{"compound": "InGaAsSb", "space_group": "R3m", "system": "+2% biaxial strain in the (0001) plane", "method": "PBE+D3(BJ)", "DOS within ~0.2 eV of EF [states/eV per atom]": 0.090}
{"compound": "BaZrAl8", "space_group": "C2/m", "method": "GGA-PBEsol", "DOS within ~0.2 eV of EF [states/eV per atom]": 0.398}
{"compound": "nickeline (NiAs)", "system": "pressure: 15 GPa", "method": "GGA-PBEsol", "DOS within ~0.2 eV of EF [states/eV per atom]": 0.462, "average vF [10⁵ m/s]": 6.090, "temperature of fusion (T_fus) [K]": 1358, "measured": "NiAs (P63/mmc) at ambient pressure: melting point 968 °C"}
{"compound": "AuAlPI", "space_group": "R3m, rhombohedral", "method": "LDA (VWN)", "DOS within ~0.2 eV of EF [states/eV per atom]": 0.366, "average vF [10⁵ m/s]": 4.980}
{"compound": "Zr4Al3", "space_group": "P6/mmm, hexagonal", "system": "+2.4% biaxial strain parallel to (0001)", "method": "LAK", "DOS within ~0.2 eV of EF [states/eV per atom]": 0.394}
{"compound": "Mn2Fe2PtNi3", "space_group": "Amm2, orthorhombic", "method": "WC", "DOS within ~0.2 eV of EF [states/eV per atom]": 0.899, "spin polarisation near the Fermi level [%]": -28.34, "maximum spin magnetic moment on a single atom [μ_B]": 3.090}
{"compound": "SnSi3C2Ge2", "space_group": "Cm, monoclinic", "system": "-0.5% biaxial strain parallel to (010)", "method": "GGA-PBE", "DOS within ~0.2 eV of EF [states/eV per atom]": 0.261, "strain energy Es [meV per atom]": 0.528, "mean in-plane stress (negative in compression) [GPa]": -0.901}
{"compound": "ZrMoSi2", "space_group": "R-3m", "method": "LDA", "DOS within ~0.2 eV of EF [states/eV per atom]": 0.636, "average vF [10⁵ m/s]": 3.382}
{"compound": "MoSnS2Se2", "system": "2D sheet", "method": "rev-vdW-DF2", "DOS within ~0.2 eV of EF [states/eV per atom]": 0.576}
{"compound": "PbSi4Ge5", "space_group": "I-4m2", "system": "-1% biaxial strain in the (001) plane", "method": "revTPSS", "DOS within ~0.2 eV of EF [states/eV per atom]": 0.083}
{"compound": "RuRh", "space_group": "C2, monoclinic", "system": "pressure: 8 GPa", "method": "GGA-PBE", "DOS within ~0.2 eV of EF [states/eV per atom]": 0.927}
{"compound": "Ni3Cu4", "space_group": "I4/mmm", "method": "r²SCAN", "DOS within ~0.2 eV of EF [states/eV per atom]": 0.745, "spin polarisation near the Fermi level [%]": -40.39, "maximum spin magnetic moment on a single atom [μ_B]": 0.578}
{"compound": "Ti3Co3GeSi2", "space_group": "P-62m, hexagonal", "system": "uniaxial strain ∥ [1-100]: +1%", "method": "GGA-PBE", "DOS within ~0.2 eV of EF [states/eV per atom]": 0.783, "spin polarisation near the Fermi level [%]": 2.60, "maximum spin magnetic moment on a single atom [μ_B]": 0.102, "strain energy Es [meV per atom]": 0.848, "uniaxial stress (+ tensile, − compressive) [GPa]": 2.075}
{"compound": "W2AlN3", "space_group": "Immm", "system": "at 16 GPa", "method": "GGA-PBEsol", "DOS within ~0.2 eV of EF [states/eV per atom]": 0.245}
{"compound": "rhombohedral Sb", "system": "-1.2% biaxial strain parallel to (0001)", "method": "LDA", "remark": "doubtful: the k-mesh, or the interpolation on it, may be too coarse", "DOS within ~0.2 eV of EF [states/eV per atom]": 0.117}
{"compound": "WVN2", "space_group": "P4/mmm", "system": "at 2.5 GPa", "method": "GGA-PBEsol", "DOS within ~0.2 eV of EF [states/eV per atom]": 0.701}